{"compound": "orthorhombic ordered In₀.₅Ga₀.₅P₀.₇₅Sb₀.₂₅", "space_group": "Cmm2, No. 35", "system": "Imm2 ordering", "method": "PET-OMat-S+D3(BJ) (machine-learned potential)", "ΔEf [eV atom⁻¹]": -0.17}
{"compound": "hexagonal SiGa", "space_group": "P6₃/mmc, No. 194", "method": "LDA", "ΔEf [eV atom⁻¹]": 0.30}
{"compound": "ordered SnWS₂Te₁.₅Se₀.₅", "system": "two-dimensional structure", "method": "MACE-MPA-0 (machine-learned potential)", "ΔEf [eV atom⁻¹]": -0.20}
{"compound": "orthorhombic Zn₂Ca", "space_group": "Imma, No. 74", "method": "SCAN", "remark": "doubtful: it includes the strain energy of another functional's geometry", "ΔEf [eV atom⁻¹]": -0.35, "measured": "formation enthalpy -22.5 kcal/mol (298 K)"}
{"compound": "cubic Lu₂ZnS₄", "space_group": "Fd3̄m, No. 227", "method": "PW91", "remark": "doubtful: it includes the strain energy of another functional's geometry", "ΔEf [eV atom⁻¹]": -1.73}
{"compound": "monoclinic ZnSn₅O₆", "space_group": "Pm, No. 6", "method": "LDA", "remark": "doubtful: it includes the strain energy of another functional's geometry", "ΔEf [eV atom⁻¹]": -1.48}
{"compound": "orthorhombic ordered Zr₀.₅Ti₀.₅Si", "space_group": "Pmmm, No. 47", "method": "r2SCAN", "ΔEf [eV atom⁻¹]": -0.51}
{"compound": "WSSe", "space_group": "P-6m2", "method": "optB88-vdW", "remark": "doubtful: it includes the strain energy of another functional's geometry", "ΔEf [eV atom⁻¹]": -0.76}
{"compound": "TaPtS4", "space_group": "P2/m", "method": "PBE+D3(BJ)", "ΔEf [eV atom⁻¹]": -0.66}
{"compound": "orthorhombic Ru₂PbSrO₆", "space_group": "Pmn2₁, No. 31", "method": "SevenNet-l3i5 (machine-learned potential)", "ΔEf [eV atom⁻¹]": -1.35}
{"compound": "LiYAgP2", "space_group": "Pmmm", "method": "PET-OMAD-S (machine-learned potential)", "ΔEf [eV atom⁻¹]": -0.78}
{"compound": "orthorhombic ordered Zr₀.₈Hf₀.₂O₂", "space_group": "Immm, No. 71", "method": "r2SCAN+D3(BJ)-ATM", "ΔEf [eV atom⁻¹]": -3.73}
{"compound": "triclinic Co₂BaGe₂O₈", "space_group": "P1, No. 1", "method": "PBE+U", "ΔEf [eV atom⁻¹]": -2.00}
{"compound": "orthorhombic GaPO₄", "space_group": "Pnma, No. 62", "method": "PBEsol", "ΔEf [eV atom⁻¹]": -2.18, "measured": "GaPO4 (trigonal, P3121): formation enthalpy -1413 kJ/mol"}
{"compound": "trigonal ordered Ga₀.₅Al₀.₅As", "space_group": "P3m1, No. 156", "method": "PBE", "ΔEf [eV atom⁻¹]": -0.41}
{"compound": "VCoSi", "space_group": "F-43m", "method": "AM05", "ΔEf [eV atom⁻¹]": -0.60}
{"compound": "NbReS4", "space_group": "P-6m2", "method": "r2SCAN+rVV10", "remark": "doubtful: it includes the strain energy of another functional's geometry", "ΔEf [eV atom⁻¹]": -0.86}
{"compound": "rhombohedral NiSe", "method": "rev-vdW-DF2", "ΔEf [eV atom⁻¹]": -0.31, "measured": "NiSe (phase not stated): formation enthalpy -74.9 kJ/mol (298 K)"}
{"compound": "trigonal Sn₆Cu₅Au", "space_group": "P3̄m1, No. 164", "method": "PET-OMat-S (machine-learned potential)", "ΔEf [eV atom⁻¹]": -0.06}
{"compound": "trigonal PbSiAs₂", "space_group": "P3m1, No. 156", "method": "PBEsol", "ΔEf [eV atom⁻¹]": 0.26}
{"compound": "monoclinic Ta₂La₂O₉", "space_group": "C2/m, No. 12", "method": "PBEsol", "ΔEf [eV atom⁻¹]": -2.89}
{"compound": "trigonal Sn₇C", "space_group": "P3m1, No. 156", "method": "PBEsol", "ΔEf [eV atom⁻¹]": 0.48}
{"compound": "monoclinic Cd₄Co₄YLaAs₄", "space_group": "Pm, No. 6", "method": "PBE", "remark": "doubtful: it includes the strain energy of another functional's geometry", "ΔEf [eV atom⁻¹]": -0.24}
{"compound": "orthorhombic Sn₂MnCd₂", "space_group": "Imma, No. 74", "method": "PBE", "ΔEf [eV atom⁻¹]": 0.16}